* NbC [Fm3̄m, cubic], calcium diffusing by the vacancy mechanism, on Nb's site, paired with a vacancy of Nb: r2SCAN QTAIM (Bader) net atomic charge of Ca at the saddle point 1.29 e, Ca magnetic moment at the saddle point 0 μB, defect relaxation volume in the saddle-point configuration 11.1 Å^3, minimum Ca-C distance at the transition state 2.32 Å
* ZnGaInO₄ [P2/m, monoclinic], vanadium at the gallium position, Ga and Zn ordered in rows, charge 0, spin 1, about Cs symmetry, nucleus: In with 6 O at 2.15 to 2.21 Å, 3.63 Å from the atom with the most spin, mean of 2 alike: PBEsol on HSE06 geometries (remark: the isotropic part lacks core polarization) isotropic part of the ¹¹⁵In hyperfine interaction 74.0 MHz, anisotropic ¹¹⁵In hyperfine interaction constant b (A∥ = a + 2b) 1.00 MHz
* gaseous Hf(N(CH3)2)3(HCOO): ωB97X-D3(BJ) permanent dipole moment 0.38 D
* a-InGaZnO (In:Ga:Zn = 2:1:3), metal with a share of the trapped electrons at an O vacancy holding one H (charge -1; with two electrons trapped on metals): HSE06 ΔSCF on r2SCAN geometries (remark: not checked against measurements; a learned potential made the glass; without the cell's charged background, about 0.2 eV higher per unit of positive charge; most sites may ionize in a larger cell; some sites aren't minima in HSE06; some sites include a lasting rearrangement of the glass; most sites are probably less stable than at charge +1) Zn 2p core-level shift (CLS) averaged over 10 Zn sites and referenced to the mean Zn binding energy in the defect-free film -0.07 eV, Zn 2p XPS binding-energy shift from the element's average in the defect-free film (lowest of 10 sites occupied by Zn) -0.53 eV, highest zinc 2p binding-energy shift among the 10 sites occupied by zinc, with that element's mean in the defect-free film taken as zero 0.52 eV
* W [Im-3m], solute Sn on the (110) surface, unreconstructed, with the step along [1-11], on the vicinal (5 4 -1) surface with terraces 11.6 Å wide, one Sn per 8.2 Å of step, with Sn as an adatom on the terrace: PBEsol (remark: converged only to about 0.04 eV) change in work function (Φ − Φ_clean) -0.07 eV
* single Pt-for-Ti substitution 1.1 Å under the mixed Si–Ti termination of Ti₅Si₃(0001): rev-vdW-DF2 signed vertical distance of Pt above the clean slab's top atoms -1.19 Å, deviation of the platinum atom from the regular lattice position 0.06 Å, shortest Pt–Si distance 2.48 Å, shortest Pt–Ti distance 2.64 Å, Bader charge on Pt -1.41 e, largest shift in a host atom's position 0.21 Å
* surface reaction SiH₂I₂_ad → SiH₂I_ad + I_ad on Si-terminated NiSi₂(111) in the presence of 8.7 coadsorbed Cl per nm², 1.15 nm² cell: rev-vdW-DF2 (remark: this method missed its lab check on clean surfaces' barriers; the barrier may be too high, as the path starts above the reactants' lowest state; the surface itself rearranges; the layer rearranges into a higher form than its reference, and a lower one may exist; it binds differently on the clean surface) change in transition-state energy from the clean surface, with both energies relative to the gas 2.37 eV
* monoclinic Ga₂O₃, rhenium at the gallium position, charge +2, spin 1, on the Ga site with 6 O at a mean 2.00 Å, about C1 symmetry, nucleus: Ga with 6 O at 1.90 to 2.18 Å, 3.14 Å from the atom with the most spin: PBEsol on HSE06 geometries (remark: the isotropic part lacks core polarization) isotropic hyperfine parameter a(⁶⁹Ga) 96.0 MHz, axial hyperfine coupling constant b of ⁶⁹Ga (with A∥ = a + 2b) 2.27 MHz
* adsorbate-free Cu(111), reaction NMe2* → MeN=CH2* + H* (ligand's decomposition on a metal; following HNMe2 → NMe2* + H), 0.88 nm² cell: RPBE//r2SCAN+rVV10 (remark: not checked against measurements) reaction energy, E(products) − E(reactants) 0.03 eV
* low-cristobalite SiO₂(101) (single-silanol coverage: 4.9 nm⁻²), band of the O-H stretch of OH bonded to Ru and Si (one mode per cell) at the reacting site after the step O-Ru(C5H5)* + HCOOH → O-Ru(O2CH)* + CpH (earlier: RuCp2 binds at O-H and loses Cp as CpH), 1.6 nm² cell: rev-vdW-DF2 (remark: such values missed their lab check in r2SCAN+rVV10; the product may have lower forms) harm. freq. 3640 cm^-1
* on Pt(111), the step Pt(cyclo-C(CH₂)CHCHCHCH)(a) → Pt(a) + cyclo-C(CH₂)CHCHCHCH(a): rev-vdW-DF2 breaking Pt-C bond distance at the TS 2.65 Å, absolute value of the transition-state imaginary frequency, frozen slab 67 cm^-1, net atomic Bader charges summed over the adsorbate in the transition state 0.03 e, ZPVE correction to the forward barrier height -0.03 eV
* a-InGaZnO (In:Ga:Zn = 2:1:1), Zn atom (neighbours O at 1.94, 2.06 and 2.13 Å; H at 1.61 Å; nearest metal Zn at 2.83 Å; 1.61 Å from the defect) at an O vacancy with one H 2.1 Å away (charge -1; as H on metal; the missing O was bonded to 2 Ga and 1 Zn; the metals nearest to the vacant site are Ga at 1.6 Å, Zn at 1.9 Å, Ga at 1.9 Å, Ga at 2.7 Å and Zn at 3.4 Å): r2SCAN (remark: such values missed their lab check; a learned potential made the glass; it may ionize in a larger cell; metals trap two of the electrons, and in HSE06 such forms are almost never as stable as charge +1; the sign means little, as η is near 1) ⁶⁷Zn quadrupole coupling constant (C_Q) -33.2 MHz, asymmetry parameter of the nuclear quadrupole interaction 0.93
* Cl atom transfer from adsorbed AlH₂Cl to the Al-terminated Ni₂Al₃(101̄1) surface, leaving AlH₂*: harmonic transition-state theory on RPBE//rev-vdW-DF2 log10 k_fwd (s⁻¹) at 200 °C 10.2, log10 k_fwd (s⁻¹) at 300 °C 10.6, log10 k_fwd (s⁻¹) at 400 °C 10.9, log10 of the reverse rate coefficient in s⁻¹ per surface site at 300 °C, for unit coverages of the reacting species 9.8, log10 γ at 300 °C, γ = reaction probability per gas-surface collision 0.0
* Ta replacing Al at the Σ5 (310) symmetric tilt boundary about [001] in the θ phase CuAl₂, one solute atom per 0.91 nm²: r2SCAN (remark: not checked against measurements) free-surface minus interface segregation energy per solute atom (Rice-Wang, negative = embrittling), with the most stable site on either fracture surface 0.23 eV, ΔW_sep (solute at its lowest-energy fracture-surface site) 0.04 J m-2, solute segregation energy to the free surface of CuAl₂, substitutional bulk reference, most favourable site on either fracture surface (negative favours segregation) -0.17 eV
* 4H-SiC [P6₃mc, hexagonal], defect pair of aluminum at the silicon position and oxygen at the carbon position, 4H polytype, charge 0, spin 1/2, on the hexagonal site of C and the quasi-cubic site of Si, about C1 symmetry, nucleus: Si with 4 C at 1.87 to 1.89 Å, 2.9 Å from the atom with the most spin, the 2nd highest in isotropic coupling's size of 3 such: r2SCAN on HSE06 geometries integrated spin magnetization in the atom's Voronoi volume 0.026 electrons
* amorphous SiOCN with 11% H (modelled as Si40O40N18C10H14), reaction Si-C + CH3OH → Si-OCH3 + H-C of one molecule with one Si-C bond, at one 1.86 Å bond picked as typical, with the attacked Si bonded to 2 O, 1 N and 1 C, and the leaving C to 2 H and 2 Si at angles of 109°, 110° and 112° to the bond: r2SCAN+rVV10 (remark: barely checked against measurements; the glass is a bond-switching model; probably about 0.2 eV too low, to judge by coupled cluster on molecules) ΔE‡ (relative to the separated gas molecule and glass) 2.24 eV, barrier to reaction from the molecule's energetically most favourable state beside the bond 3.05 eV
* interstitial H near the Al₂O₃/InP(001) interface, the InP being In-terminated, 0.3 Å into the InP from interface 2, the lower cation-terminated (001) face of InP against Al2O3, bonded to 1 O at charge +1, bonded to 1 O at charge -1: r2SCAN (remark: one site in one model; one charge is only metastable; includes a wider rearrangement of the stack; the H stays a proton, with its electrons on the stack's own atoms; not converged with the cell's size; the same calculation in HSE06 missed its lab check) E(0/-1) − E_V, with E_V of InP 1.50 eV
* Ge (Fd-3m) with V on 1.56% of the Ge sites (6.8×10²⁰ cm⁻³), periodic array of neutral dopants, at the undoped r2SCAN lattice, no spin-orbit coupling, conduction band edge taken at L: HSE06 on r2SCAN geometries (remark: this method missed its lab check) ΔE_BM (pristine host, rigid-band model, equal hole density) 0.598 eV, optical mass m_opt of the pristine host in the rigid-band approximation (RBA) at equivalent hole doping 0.291 m0, unscreened plasma energy E_p for an equal density of holes in the frozen band structure of the undoped crystal 1.80 eV
* cleavage of the Al-O bond in Al(OH)₂(H₂O)-OSi(OH)₃ (a model cluster for Al silicate) by aqueous H₃PO₄, 3 further explicit waters, etchant at 1 mol/L, a path on which the metal first binds the new group: ωB97M-V/SMD//B3LYP-D4 (remark: this method missed its lab check; includes the metal's uptake of water; the metal may hold too few waters; forms with a further bridge, which can be much lower, were left out) G(reactant complex) − G(separated reactants) at 25 °C -21.1 kJ/mol, Gibbs free energy at 25 °C of intermediate Int1 (after the metal binds a new ligand other than water, before bond cleavage) referenced to the infinitely separated reactants -12.3 kJ/mol, Gibbs energy of the 2nd intermediate with respect to the infinitely separated reactants at 25 °C (bond retained, new group other than water coordinated to the metal) -52.7 kJ/mol, ΔG(separated reactants → TS3) at 25 °C with 2 H transfers in TS3 -15.6 kJ/mol
* tetragonal SnO, vacant oxygen site, net spin 1 μB at charge +1 and 0 μB at charge 0: r2SCAN (remark: one charge is never the lowest (negative U); from an extrapolated curve; such values missed their lab check) E_rel (q = +1, from the q = 0 geometry) 0.41 eV, mean number of phonons emitted (Huang–Rhys factor) on relaxing in charge state +1 from the charge 0 geometry 21
* LaF3(0001), ligand transfer F* + AlCl(CH3)2 → CH3* + AlFCl(CH3), which hands CH3 to a top La atom (originally bonded to 9 F; already with 2 CH3 in place of as many F), 1.33 nm² cell: transition-state theory on r2SCAN+rVV10 (remark: this method missed its lab check on barriers; a higher saddle may lie on the way; the products lie above the transition state) log10 of the rate coefficient in s⁻¹ for crossing the activation barrier from the adsorbed state, 150 °C -12.3, log10 of the rate coefficient in s⁻¹ for crossing the activation barrier from the adsorbed state, 250 °C -7.6, log10 of the rate coefficient in s⁻¹ for crossing the activation barrier from the adsorbed state, 350 °C -4.4
* adsorbate-free Ru(0001), band of the antisymmetric deformation of CH3 bonded to N (mixed with the umbrella of CH3 bonded to N; the higher in wavenumber of 2 such; 2 modes per cell) at the reacting site before the step NMe2* → NMe* + CH3* (earlier: NMe2 is adsorbed alone), 1.0 nm² cell: PBEsol (remark: such values missed their lab check in r2SCAN+rVV10) intensity-weighted mean harmonic frequency 1430 cm^-1
* clean α-Al₂O₃(0001) slab, surface O atom (bonded to 3 Al, and to Sn of the adsorbate; 0.1 Å below the adsorbate-free surface's top heavy atom; one of 2 alike) beside intact adsorbed SnCl4, coverage 0.73 per nm²: r2SCAN+rVV10 (remark: partly dissociated, with a bond stretched by over 18%; at best metastable, as a reacted form is lower) minimum bond distance r_min(O–Al) 1.81 Å, length of the longest oxygen–aluminum bond 2.00 Å, distance from surface O to the bonded Sn atom of the adsorbate 2.12 Å
* Σ3 (111) symmetric tilt grain boundary about the [11̄0] axis in CsCl-type RuAl, with Sn substituting for Al, 6.49 solute atoms per nm²: PBEsol + Landauer transport (remark: the same calculation in r2SCAN missed its lab check on pure metals' clean boundaries; may not be converged) impurity-induced excess boundary resistance (resistance × area) -0.56 fΩ m², AR 0.937 fΩ m², mean electron reflection probability 56.5 %, Landauer–Büttiker conductance per unit area 0.6031 ×10¹⁵ S/m²
* amorphous In-Zn oxide (In:Zn = 2:1), Zn atom (bonded to 5 O; 3.06 Å from the defect) at interstitial H (charge -1; as a hydroxyl; nearest metals Zn at 2.5 Å, In at 2.5 Å, Zn at 2.5 Å, In at 2.9 Å and Zn at 3.1 Å): r2SCAN (remark: not checked against measurements; a learned potential made the glass; it may ionize in a larger cell; metals trap two of the electrons, and in HSE06 such forms are almost never as stable as charge +1; without the cell's charged background, about 0.2 eV higher per unit of positive charge; with the core hole its sign may differ) initial-state Zn 1s core-level binding energy shift relative to the Zn average in the defect-free film -0.26 eV, Zn 1s binding energy shift in the initial-state approximation, relative to the same atom without the defect 0.23 eV
* C vacancy near the interface of SiO₂ on the (112̄0) face of 4H-SiC, 6.9 Å into the 4H-SiC from interface 1, at a site bonded to 4 Si, Fermi level at the VBM of 4H-SiC, against graphite: HSE06 (remark: one site in one model; not checked against measurements) formation energy (q = +2) 1.59 eV, formation energy (q = +1) 3.16 eV, formation energy (q = 0) 4.78 eV, formation energy (q = -1) 7.60 eV, formation energy (q = -2) 10.27 eV
* amorphous silicon oxycarbide with 9% C and without H, containing one interstitial Ge atom, mean over cells' lowest sites: r2SCAN (remark: not checked against measurements; the glass is a bond-switching model; a charge between them is left out, as it didn't stay on the guest) E(+2/0) - E_VBM 1.98 eV
* co-substituted orthorhombic HfO₂ (space group Pbcn, No. 60) with 3.12% Al occupancy of the cation sites and 1.56% H occupancy of the anion sites, stress-free, one quasi-random Hf31AlO63H cell: PBEsol (remark: not checked against measurements) minimum pseudocubic lattice parameter 4.900 Å, intermediate edge length of the pseudocubic cell 5.183 Å, longest pseudocubic axis 5.698 Å
* amorphous Al2O3 on amorphous InGaZn4O7, Ga atom (bonded to 5 O at 1.88 to 2.02 Å; bonded to the added O; 0.3 Å into the amorphous InGaZn4O7 from the interface) at interstitial O (charge -2; 0.6 Å into the amorphous Al2O3 from the interface) in a stack: PBEsol ΔSCF on HSE06 geometries (remark: atoms' shifts narrowly missed their lab check; one small model of the interface; includes a wider rearrangement of the stack) Ga 2p core-electron binding energy shift (ΔCEBE), zeroed at the interior average of the amorphous InGaZn₄O₇ film without the defect -0.61 eV, initial-state (IS) core-level shift ΔE_IS of Ga 2p, with the mean binding energy inside the defect-free amorphous InGaZn₄O₇ taken as zero -0.82 eV, Ga 2p final-state shift, referenced to the mean peak position in the interior of the pristine amorphous InGaZn₄O₇ 0.21 eV
* peroxyacetic acid/HF oxidation of the Ge-Ge bond in Ge(GeH₃)₃-GeH₃, a cluster model of germanium, in water, 3 further explicit waters, etchant at 1 mol/L, its parts already together, one-step oxidation: ωB97M-V/SMD//B3LYP-D4 (remark: this method missed its lab check; B3LYP-D4 and ωB97M-V disagree, so the saddle may be misplaced; probably too high, as this functional overestimates saddles with a long O-O bond; ωB97M-V's barriers for Ge and SiGe are far above those from measured etch rates) in vacuo electronic energy contribution to the free energy of activation at 25 °C 144.1 kJ/mol, continuum solvation contribution to the Gibbs energy of activation at 25 °C -45.8 kJ/mol, ΔZPE term of the free-energy barrier ΔG‡ at 25 °C 0.0 kJ/mol, finite-temperature enthalpy correction to the Gibbs free energy barrier (without ZPVE) at 25 °C 4.3 kJ/mol, −TΔ‡S (25 °C) 48.9 kJ/mol
* Al2O3 on As-terminated In0.5Ga0.5As(001), Ga vacancy (charge +1; 8.4 Å into the In0.5Ga0.5As from the interface; nearest its centre are As at 0.1 Å, As at 2.4 Å and As at 2.4 Å) in a stack: PBEsol on HSE06 geometries (remark: atoms' shifts narrowly missed their lab check; one small model of the interface; the alloy is an ordered stand-in; atoms move off their sites) initial-state As 3d BE with the defect minus that without it, for one atom 0.1 Å from the defect center 1.21 eV, initial-state ΔBE(As 3d) due to the defect (avg. of 2 atoms, 2.4 Å from defect center) 0.51 eV, initial-state As 3d BE with the defect minus that without it, for one atom 2.5 Å from the defect center 0.50 eV, initial-state ΔBE(In 3d) due to the defect (avg. of 2 atoms, 3.9 Å from defect center) 0.15 eV, initial-state Ga 2p BE with the defect minus that without it, for one atom 4.0 Å from the defect center 0.18 eV, initial-state Ga 2p BE with the defect minus that without it, for one atom 4.1 Å from the defect center 0.17 eV
* Al at the coincidence interface of Rh(111) with two sheets of graphene, one solute atom per 0.81 nm², matched at 13:16 surface cells, rotated by 13.9°, graphene strained by -1.6% and -1.6%: r2SCAN+rVV10 (remark: not checked against measurements; an idealized interface, with no sites tried inside the graphene; the host has moments that may be an artifact) E_seg^FS, solute from a bulk substitutional site in Rh to the Rh fracture surface (negative = binding) -0.31 eV